crystal	symmetry	case	method	remark	EA [eV]
Ge2Si5C	Cm	(010) surface, 5.5 Å film	DFT-PBEsol	doubtful: the cells may differ in a second way, such as a distortion that only some of them made, so their differences needn't come from the stated change	4.7
ordered Cd0.5Hg0.5Se(010) surface	Cm, No. 8	10.8 Å thick film	HISS	-	4.5
GeP	R3m, No. 160	two-dimensional crystal, 2L	DFT-r2SCAN	doubtful	4.5
Mo3S2Se4	Cm, No. 8	two-dimensional crystal, 2L	HISS	doubtful	3.9
CaOBr	C2/m	sheet, 2 layers	rVV10	-	5.0
AlSiP3(001) surface	Pnma, No. 62	6.1 Å thick film	revTPSS	-	3.9
NiSiSe	-	thin film exposing the (100) face, t ≈ 8 Å, outermost Se atoms replaced with Te	MGGAC	-	4.7
CsO3Cl(11-20) surface	R3m, No. 160	12.7 Å thick film	DFT-r2SCAN	-	0.8
ordered Cd0.2Hg0.6Zn0.2Te(11-20) surface	R3m, No. 160	4.5 Å thick film	r2SCAN+D3(BJ)	-	3.5
Ga2AsBi(110) surface	I-42d, No. 122	19.1 Å thick film	DFT-r2SCAN	-	4.2
CsSnFBr2(010) surface	P21/m, No. 11	10.9 Å thick film	DFT-PBEsol	-	2.6
HgSe	Pnma, No. 62	two-dimensional crystal, layer count 1	HSE06+D3	-	3.8
LuScS2Br2	Pmm2, No. 25	two-dimensional crystal, layer count 1	optB88-vdW	doubtful	4.5
Ba3Y2O6(101) surface	I4/mmm, No. 139	8.5 Å thick film	vdW-DF3-opt1	-	1.7
YBiV2O8	I-4m2	(100) surface, 3.6 Å film	LDA+U	-	3.8
ordered Mg0.25Zn0.75S0.25Se0.75(010) surface	Cm, No. 8	10.0 Å thick film	r2SCAN+D4	-	3.4
NiTi2O5(001) surface	Cmcm, No. 63	9.8 Å thick film	DFT-r2SCAN	-	3.5
Zn2CdO3(100) surface	Cmc21, No. 36	10.1 Å thick film	PBEsol+D3	-	5.2
Mg3BN3(0001) surface	P63/m, No. 176	4.5 Å thick film	MVS	-	2.4
Nb3TeCl7	-	neutral Cl vacancy (site 3 of 3) in a sheet, 33-atom cell	DFT-r2SCAN	doubtful	4.8
AcCuTeO6(11-20) surface	P312, No. 149	5.2 Å thick film	DFT-r2SCAN	-	5.5
Na4HgP2(11-20) surface	R-3m, No. 166	12.4 Å thick film	optB88-vdW	-	3.3
In2TeSe	-	neutral Te-on-Se antisite in a sheet, 36-atom cell	DFT-PBEsol	doubtful	4.4
BaSr2Sc2O6(101) surface	I4/mmm, No. 139	8.0 Å thick film	DFT-PBEsol	-	1.6
Cs2ThH2S4(110) surface	P-1, No. 2	6.5 Å thick film	HSE12s	-	1.9
Al4P3As	P3m1	(11-20) surface, 3.9 Å film	MS-PBEl	-	3.5
SrAu2SiSe4(100) surface	I222, No. 23	16.4 Å thick film	SCAN+rVV10	-	3.9
ordered Cd0.8Hg0.2Se0.2Te0.8(010) surface	Cm, No. 8	9.1 Å thick film	HISS	-	3.8
Rb2CuCl2Br2(001) surface	Cmce, No. 64	10.7 Å thick film	DFT-r2SCAN	-	5.5
RhTeCl	-	neutral Cl-on-Te antisite in a sheet, 36-atom cell	DFT-PBEsol	doubtful	4.5
TlCl(001) surface	Fm-3m, No. 225	12.7 Å thick film	TM	-	2.5
Sr2PdO4	Pbam	(010) surface, 4.9 Å film	r2SCAN+D3(BJ)-ATM	-	2.8